Calculations on CrFe3 [Fm-3m] with DFT (r2SCAN) yield an unscreened plasma energy of the conduction electrons of 4.09 eV, a lowest plasmon energy of 7.23 eV, a −ε_1/ε_2 at 633 nm of 0.00, a solar absorptance of an opaque sample of 39 %, a visible light transmission (VLT) through a 10 nm film of 17 % and an average interband dielectric loss factor ε″ over the 800–2500 nm band of 47.
Calculations on CaCu6Ga2 [P4/mmm] with DFT (r2SCAN) yield an unscreened plasma energy of the conduction electrons of 6.26 eV, a minimum principal-axis bare plasma energy ħω_p,min of 5.45 eV, a lowest plasmon energy of 12.86 eV, a −ε_1/ε_2 at 633 nm of 1.2, a solar absorptance of an opaque sample of 24 % and a visible light transmission (VLT) through a 10 nm film of 34 %.
Calculations on Ba2ZnIn7 [P-4m2] with DFT (r2SCAN) yield an unscreened plasma energy of the conduction electrons of 3.94 eV, a minimum principal-axis bare plasma energy ħω_p,min of 2.57 eV, a lowest plasmon energy of 10.51 eV, a −ε_1/ε_2 at 633 nm of 0.04, a solar absorptance of an opaque sample of 38 % and a visible light transmission (VLT) through a 10 nm film of 17 %.
With DFT (r2SCAN), we obtain for RhIrGaAl [F-43m] an unscreened plasma energy of the conduction electrons of 4.81 eV, a lowest plasmon energy of 19.99 eV, a solar absorptance of an opaque sample of 48 %, a visible light transmission (VLT) through a 10 nm film of 31 % and an average interband dielectric loss factor ε″ over the 800–2500 nm band of 22.
Calculations on Zr2Ni4AlSi3 [P-4m2] with DFT (r2SCAN) yield an unscreened plasma energy of the conduction electrons of 4.39 eV, a minimum principal-axis bare plasma energy ħω_p,min of 3.95 eV, a lowest plasmon energy of 18.54 eV, a solar absorptance of an opaque sample of 46 %, a visible light transmission (VLT) through a 10 nm film of 31 % and a hyperbolic window width of 0.00 eV.
Calculations on Sr2Pt3GaSi4 [P-4m2] with DFT (r2SCAN) yield an unscreened plasma energy of the conduction electrons of 5.13 eV, a minimum principal-axis bare plasma energy ħω_p,min of 3.22 eV, a lowest plasmon energy of 15.77 eV, a −ε_1/ε_2 at 633 nm of 0.51, a solar absorptance of an opaque sample of 38 % and a visible light transmission (VLT) through a 10 nm film of 33 %.
With DFT (r2SCAN), we obtain for BaZr3N4 [P63/mmc] an unscreened plasma energy of the conduction electrons of 4.62 eV, a minimum principal-axis bare plasma energy ħω_p,min of 4.29 eV, a lowest plasmon energy of 2.13 eV, a transparency window width above the plasmon energy of 0.25 eV, a −ε_1/ε_2 at 633 nm of 1.6 and a solar absorptance of an opaque sample of 44 %.
Calculations on Pt7InSi2 [I4/mmm] with DFT (r2SCAN) yield an unscreened plasma energy of the conduction electrons of 4.50 eV, a minimum principal-axis bare plasma energy ħω_p,min of 4.32 eV, a lowest plasmon energy of 17.78 eV, a −ε_1/ε_2 at 633 nm of 0.16, a solar absorptance of an opaque sample of 39 % and a visible light transmission (VLT) through a 10 nm film of 20 %.
With DFT (r2SCAN), we obtain for TaPd6Ga [P4/mmm] an unscreened plasma energy of the conduction electrons of 2.50 eV, a minimum principal-axis bare plasma energy ħω_p,min of 2.39 eV, a solar absorptance of an opaque sample of 39 %, a visible light transmission (VLT) through a 10 nm film of 11 % and an average interband dielectric loss factor ε″ over the 800–2500 nm band of 32.
Calculations on YRh2Ga3 [P6/mmm] with DFT (r2SCAN) yield an unscreened plasma energy of the conduction electrons of 4.46 eV, a minimum principal-axis bare plasma energy ħω_p,min of 3.60 eV, a lowest plasmon energy of 15.03 eV, a −ε_1/ε_2 at 633 nm of 0.13, a solar absorptance of an opaque sample of 41 % and a visible light transmission (VLT) through a 10 nm film of 37 %.
Calculations on PdPt8Cu2 [C2/m] with DFT (r2SCAN) yield an unscreened plasma energy of the conduction electrons of 3.63 eV, a minimum principal-axis bare plasma energy ħω_p,min of 3.46 eV, a −ε_1/ε_2 at 633 nm of 0.91, a solar absorptance of an opaque sample of 23 %, a visible light transmission (VLT) through a 10 nm film of 18 % and a hyperbolic window width of 0.00 eV.
With DFT (r2SCAN), we obtain for Sc6PN2S3 [C2/m] an unscreened plasma energy of the conduction electrons of 2.92 eV, a minimum principal-axis bare plasma energy ħω_p,min of 2.61 eV, a lowest plasmon energy of 19.16 eV, a solar absorptance of an opaque sample of 58 %, a visible light transmission (VLT) through a 10 nm film of 64 % and a hyperbolic window width of 0.32 eV.